Simulation summary

1. surface-hydroxylated m-HfO2(001) (7.6 OH_br/nm²), surface Hf atom (bonded to 6 O, and to S of the adsorbate; 1.1 Å below the adsorbate-free surface's top heavy atom) beside intact adsorbed H2S, adsorbed at a surface density of 0.95 × 10¹⁴ per cm²: r2SCAN on r2SCAN+rVV10 geometries Bader atomic charge q(Hf) in the electronic ground state 2.61 e, Bader charge on Hf in the core-hole state, including the charge of the hole 2.73 e